Computed values

## bare W(110) surface, reaction Hf(NMe2)4 → C8H23HfN4* + H* (by C-H scission; Hf(NMe2)4 = tetrakis(dimethylamido)hafnium) at a full inhibitor layer of dichlorodimethylsilane (bound by SiMe2Cl2 → SiC2H6* + 2 Cl*; 2.0 per nm²), less one molecule per cell,, 1.48 nm² slab cell, gas phase at 10 Pa
transition-state theory on optB88-vdW//r2SCAN+rVV10 results
remark: not checked against measurements; with estimated vibrations
Arrhenius activation energy for reaction from the adsorbed state (250 °C): 0.21 eV
log10[k(250 °C)/s⁻¹] for the adsorbed precursor state reacting: 6.5
log10 of the backward rate constant (s⁻¹) at 250 °C: 10.1
log10 γ (γ = reaction probability per collision) at 250 °C: -2.9

## bare TiN(100), reaction [CHO2]* + Mo(CO)6 → [CHO2]Mo(CO)5* + CO at a full inhibitor layer of HCOOH (bound by HCOOH → CHO2* + ½ H2; 5.6 per nm²), less one molecule per cell,, 1.78 nm² cell, gas at 10 Pa
transition-state theory on rev-vdW-DF2//r2SCAN+rVV10 results
remark: not checked against measurements; from a constrained structure, not a true saddle; its electronic state is in doubt; with estimated vibrations
Arrhenius activation energy for reaction from the adsorbed state (250 °C): 1.69 eV
log10[k(250 °C)/s⁻¹] for the adsorbed precursor state reacting: -3.2

## Si(100)-(2×1) with one Si–NH2 and one Si–H per dimer and all Si–NH2 sites along the same edge of the row, reaction N-H* + Hf(MeCp)2Me(OMe) → N-Hf(MeCp)2(OMe)* + CH4 (Hf(MeCp)2Me(OMe) = methoxo(methyl)bis(methylcyclopentadienyl)hafnium), 1.18 nm² slab cell, gas phase at 10 Pa
transition-state theory on ωB97M-V//r2SCAN+rVV10 results
remark: r2SCAN+rVV10 missed its lab check on sticking probabilities; crowded by its periodic images
Arrhenius activation energy for reaction from the adsorbed state (250 °C): 1.12 eV
log10[k(250 °C)/s⁻¹] for the adsorbed precursor state reacting: 0.7

## bare Ru(10-10), reaction [C6H5N]H* + Hf(NMe2)4 → [C6H5N]Hf(NMe2)3* + HNMe2 (Hf(NMe2)4 = tetrakis(dimethylamido)hafnium) at a full inhibitor layer of aniline (bound by aniline → C6H6N* + ½ H2; 3.3 per nm²), 0.92 nm² cell, gas at 10 Pa
transition-state theory on optB88-vdW//r2SCAN+rVV10 results
remark: not checked against measurements; crowded by its periodic images; its electronic state is in doubt; r2SCAN+rVV10's magnetism here may be an artefact; with estimated vibrations
Arrhenius activation energy for reaction from the adsorbed state (250 °C): 1.35 eV
log10[k(250 °C)/s⁻¹] for the adsorbed precursor state reacting: -4.7

## bare Cu(111) surface, reaction TiI4 → TiI3* + I*, 0.88 nm² slab cell, gas phase at 10 Pa
transition-state theory on rev-vdW-DF2//r2SCAN+rVV10 results
remark: this method missed its lab check on sticking probabilities
Arrhenius activation energy for reaction from the adsorbed state (250 °C): 0.18 eV
log10[k(250 °C)/s⁻¹] for the adsorbed precursor state reacting: 10.7
log10 of the backward rate constant (s⁻¹) at 250 °C: 9.9
log10 of the gross forward rate per site in s⁻¹ at 250 °C, not corrected for the reverse reaction: 4.0

## chlorinated monoclinic HfO2(-111), with 2.3 terminal Cl and 6.9 bridging Cl per nm², reaction Cl* + Hf(MeCp)2Me(OMe) → Me* + Hf(MeCp)2Cl(OMe) (Hf(MeCp)2Me(OMe) = methoxo(methyl)bis(methylcyclopentadienyl)hafnium), 1.31 nm² cell, gas at 10 Pa
transition-state theory on r2SCAN+rVV10 results
remark: this method missed its lab check on sticking probabilities; includes the strain of a crowded layer
Arrhenius activation energy for reaction from the adsorbed state (250 °C): 1.75 eV
lg(A/s⁻¹) for the forward reaction of the adsorbed reactant, T = 250 °C: 10.7
log10[k(250 °C)/s⁻¹] for the adsorbed precursor state reacting: -6.1
log10 of the backward rate constant (s⁻¹) at 250 °C: -4.7
log10 γ (γ = reaction probability per collision) at 250 °C: -18.6

## bare Mo(110) surface, reaction AlCl3 → AlCl* + Cl* + Cl* at a full inhibitor layer of butanethiol (bound by BuSH → C4H9S* + ½ H2; 5.9 per nm²), 1.54 nm² slab cell, gas phase at 10 Pa
transition-state theory on r2SCAN+rVV10 results
remark: not checked against measurements; from a constrained structure, not a true saddle; the inhibitors move aside, over an unknown barrier; the top may be a constrained point on the way into the layer; with estimated vibrations
Arrhenius activation energy for reaction from the adsorbed state (250 °C): 2.14 eV
lg(A/s⁻¹) for the forward reaction of the adsorbed reactant, T = 250 °C: 12.6
log10[k(250 °C)/s⁻¹] for the adsorbed precursor state reacting: -8.0
log10 of the backward rate constant (s⁻¹) at 250 °C: -0.4
log10 of the gross forward rate per site in s⁻¹ at 250 °C, not corrected for the reverse reaction: -15.8

## bare TiSi2 (C54) (001), reaction [C2H5O]* + Hf(NMe2)4 → NMe2* + [C2H5O]Hf(NMe2)3 (Hf(NMe2)4 = tetrakis(dimethylamido)hafnium) at a full inhibitor layer of ethanol (bound by EtOH → C2H5O* + H*; 5.1 per nm²), 1.57 nm² slab cell, gas phase at 10 Pa
transition-state theory on rev-vdW-DF2//r2SCAN+rVV10 results
remark: not checked against measurements; a surface atom is drawn up, over an unknown barrier; from a constrained structure, not a true saddle; includes a rearrangement of the surface; the slab has a lower form; the top may be a constrained point on the way into the layer; with estimated vibrations
Arrhenius activation energy for reaction from the adsorbed state (250 °C): 1.03 eV
log10[k(250 °C)/s⁻¹] for the adsorbed precursor state reacting: -1.8
log10 γ (γ = reaction probability per collision) at 250 °C: -17.1

## Cl-terminated α-cristobalite SiO2(101) (4.9 Cl/nm²), reaction Cl* + MoOCl4 → MoOCl5* (bound by one of its O in the place of that Cl), 1.63 nm² slab cell, gas phase at 10 Pa
transition-state theory on optB88-vdW//r2SCAN+rVV10 results
remark: r2SCAN+rVV10 missed its lab check on sticking probabilities; with estimated vibrations
Arrhenius activation energy for reaction from the adsorbed state (250 °C): 1.34 eV
log10[k(250 °C)/s⁻¹] for the adsorbed precursor state reacting: -1.5
log10 of the backward rate constant (s⁻¹) at 250 °C: 1.4
log10 of the gross forward rate per site in s⁻¹ at 250 °C, not corrected for the reverse reaction: -9.4

## amorphous MoO3 with an OH density of 4.1 nm⁻², as a model of native Mo oxide, reaction O-H* + Ru(tmm)(CO)3 → O-Ru(CO)3(tmm·H)* (Ru(tmm)(CO)3 = tricarbonyl(trimethylenemethane)ruthenium) at a full inhibitor layer of aniline (bound by aniline + OH* → C6H6N* + H2O; 2.7 per nm²), less one molecule per cell,, 1.46 nm² slab cell, gas phase at 10 Pa
transition-state theory on optB88-vdW//r2SCAN+rVV10 results
remark: not checked against measurements; from a constrained structure, not a true saddle; one patch of a glass that a learned potential made; with estimated vibrations
Arrhenius activation energy for reaction from the adsorbed state (250 °C): 1.07 eV
log10[k(250 °C)/s⁻¹] for the adsorbed precursor state reacting: 2.8
log10 of the gross forward rate per site in s⁻¹ at 250 °C, not corrected for the reverse reaction: 0.1

## bare NiAl(110) surface, reaction Ru(tmm)(CO)3 → C7H5O3Ru* + H* (by C-H scission; Ru(tmm)(CO)3 = tricarbonyl(trimethylenemethane)ruthenium), 0.92 nm² slab cell, gas phase at 10 Pa
transition-state theory on r2SCAN+rVV10 results
remark: this method missed its lab check on sticking probabilities; a higher saddle may lie on the way; the adsorbed molecule has a nearly broken bond; with estimated vibrations
Arrhenius activation energy for reaction from the adsorbed state (250 °C): 0.72 eV
lg(A/s⁻¹) for the forward reaction of the adsorbed reactant, T = 250 °C: 13.4
log10[k(250 °C)/s⁻¹] for the adsorbed precursor state reacting: 6.5

## bare WC(0001), ending in W, reaction RuCp2 → C10H9Ru* + H* (by C-H scission; RuCp2 = bis(cyclopentadienyl)ruthenium), 0.88 nm² cell, gas at 10 Pa
transition-state theory on rev-vdW-DF2//r2SCAN+rVV10 results
remark: this method missed its lab check on sticking probabilities; a lower, reacted state exists; the adsorbed molecule has a nearly broken bond; the saddle may be that of another motion
Arrhenius activation energy for reaction from the adsorbed state (250 °C): 0.40 eV
log10[k(250 °C)/s⁻¹] for the adsorbed precursor state reacting: 9.1

## amorphous Al2O3 with 7.2 OH per nm², carrying the product of O-H* + MoCp2H2 → O-MoH2(C5H5)* + CpH, reaction MoH2(C5H5)* + H2 → MoH3* + CpH, 1.11 nm² slab cell, gas phase at 10 Pa
transition-state theory on r2SCAN+rVV10 results
remark: not checked against measurements; a lower path may exist; a spin crossing wasn't calculated; one patch of a glass that a learned potential made; the slab has a lower form
Arrhenius activation energy for reaction from the adsorbed state (250 °C): 1.32 eV
lg(A/s⁻¹) for the forward reaction of the adsorbed reactant, T = 250 °C: 9.9
log10[k(250 °C)/s⁻¹] for the adsorbed precursor state reacting: -2.9
log10 of the backward rate constant (s⁻¹) at 250 °C: 6.3
log10 of the gross forward rate per site in s⁻¹ at 250 °C, not corrected for the reverse reaction: -10.3

## a-TiO2 with a surface OH coverage of 4.1 per nm², reaction O-[C3H9Si]* + TiCl4 → O-TiCl3* + [C3H9Si]Cl at a full inhibitor layer of (dimethylamino)trimethylsilane (bound by SiMe3(NMe2) + H* → SiC3H9* + C2H7N; 3.4 per nm²), 1.46 nm² slab cell, gas phase at 10 Pa
transition-state theory on ωB97M-V//r2SCAN+rVV10 results
remark: not checked against measurements; one patch of a glass that a learned potential made; with estimated vibrations
Arrhenius activation energy for reaction from the adsorbed state (250 °C): 1.57 eV
log10[k(250 °C)/s⁻¹] for the adsorbed precursor state reacting: -2.0
log10 of the backward rate constant (s⁻¹) at 250 °C: 1.0
log10 γ (γ = reaction probability per collision) at 250 °C: -8.3

## amorphous Si3N4 with 4.3 NH2 and 4.3 NH per nm², reaction N-H* + HfCl4 → N-HfCl3* + HCl at a full inhibitor layer of phenol (bound by phenol → C6H5O* + H*; 1.7 per nm²), less one molecule per cell,, 1.16 nm² cell, gas at 10 Pa
transition-state theory on optB88-vdW//r2SCAN+rVV10 results
remark: not checked against measurements; its edge-sharing tetrahedra may be unusually reactive; one patch of a glass that a learned potential made; the slab has a lower form; with estimated vibrations
Arrhenius activation energy for reaction from the adsorbed state (250 °C): 0.35 eV
log10[k(250 °C)/s⁻¹] for the adsorbed precursor state reacting: 9.8
log10 γ (γ = reaction probability per collision) at 250 °C: 0.0

## hydroxylated wurtzite ZnO(0001) (5.6 bridging OH/nm²), reaction Ru(dmbd)(CO)3 → RuC9H10O3* (in which the surface's O-H bond parts; Ru(dmbd)(CO)3 = tricarbonyl(2,3-dimethylbutadiene)ruthenium), 1.08 nm² slab cell, gas phase at 10 Pa
transition-state theory on HSE06-D3(BJ)//r2SCAN+rVV10 results
remark: r2SCAN+rVV10 missed its lab check on sticking probabilities; a lower, reacted state exists; the polar slab has an unscreened field
Arrhenius activation energy for reaction from the adsorbed state (250 °C): 0.62 eV
log10[k(250 °C)/s⁻¹] for the adsorbed precursor state reacting: 5.8
log10 of the backward rate constant (s⁻¹) at 250 °C: 3.2
log10 of the gross forward rate per site in s⁻¹ at 250 °C, not corrected for the reverse reaction: -0.6

## hydroxylated hexagonal La2O3(0001) (10.0 OH/nm²), reaction O-H* + Hf(NMe2)4 → O-Hf(NMe2)3* + HNMe2 (Hf(NMe2)4 = tetrakis(dimethylamido)hafnium), 1.20 nm² slab cell, gas phase at 10 Pa
transition-state theory on r2SCAN+rVV10 results
remark: this method missed its lab check on sticking probabilities; a lower path may exist; includes a rearrangement of the surface; other bonds change too; the slab has a lower form; the surface has many forms, and lower ones may exist
Arrhenius activation energy for reaction from the adsorbed state (250 °C): 0.20 eV
lg(A/s⁻¹) for the forward reaction of the adsorbed reactant, T = 250 °C: 12.9
log10[k(250 °C)/s⁻¹] for the adsorbed precursor state reacting: 11.0

## Si0.5Ge0.5(100)-(2×1) slab with one H adsorbed on each atom of the surface dimers, reaction Ge-H* + Si3H8 → Ge-SiH(SiH3)2* + H2, 1.22 nm² slab cell, gas phase at 10 Pa
transition-state theory on ωB97M-V//r2SCAN+rVV10 results
remark: r2SCAN+rVV10 missed its lab check on sticking probabilities; one random arrangement of the alloy
Arrhenius activation energy for reaction from the adsorbed state (250 °C): 2.21 eV
log10[k(250 °C)/s⁻¹] for the adsorbed precursor state reacting: -8.6
log10 of the backward rate constant (s⁻¹) at 250 °C: -12.3
log10 γ (γ = reaction probability per collision) at 250 °C: -20.5

## clean CoSi2(111) whose top three atomic planes are Si, Co and Si, in that order, reaction Mo(CO)6 → Mo(CO)5* + CO*, 1.10 nm² slab cell, gas phase at 10 Pa
transition-state theory on r2SCAN+rVV10 results
remark: this method missed its lab check on sticking probabilities; a higher saddle may lie on the way; a lower, reacted state exists; includes a rearrangement of the surface; other bonds change too; the adsorbed molecule has a nearly broken bond
Arrhenius activation energy for reaction from the adsorbed state (250 °C): 0.19 eV
lg(A/s⁻¹) for the forward reaction of the adsorbed reactant, T = 250 °C: 12.8
log10[k(250 °C)/s⁻¹] for the adsorbed precursor state reacting: 11.0
log10 of the gross forward rate per site in s⁻¹ at 250 °C, not corrected for the reverse reaction: 3.5